First-principles data

baddeleyite-type hafnia, Li_i–Y_Hf complex, charge -1, spin 1/2, about C1 symmetry, nucleus: Li with 5 O at 1.84 to 2.12 Å and 2 Hf at 2.44 to 2.59 Å, part of the defect, 2.44 Å from the atom with the most spin by r2SCAN on HSE06 geometries (remark: this charge is never the stable one) -> isotropic ⁷Li hyperfine coupling a -0.96 MHz, axial ⁷Li hyperfine coupling b (A∥ = a + 2b) 0.64 MHz, quadrupole coupling eQVzz/h of ⁷Li -0.31 MHz, net spin on the atom (in its Voronoi cell) 0.007 electrons
beta-gallium(III) oxide, Li_Ga–Fe_Ga complex, charge -2, spin 5/2, on the Ga site with 6 O at a mean 2.00 Å and the Ga site with 6 O at a mean 2.00 Å, about C1 symmetry, nucleus: Li with 6 O at 1.98 to 2.28 Å, part of the defect, 2.96 Å from the atom with the most spin by HSE06 -> isotropic ⁷Li hyperfine coupling a 0.32 MHz, axial ⁷Li hyperfine coupling b (A∥ = a + 2b) 1.09 MHz, quadrupole coupling eQVzz/h of ⁷Li 0.07 MHz, net spin on the atom (in its Voronoi cell) 0.001 electrons